Computed values

formula & method & exfoliation energy (E$_{exf}$) [meV/Å²] \\
\hline
beta-stannous selenide & r2SCAN+rVV10 & 31.2 \\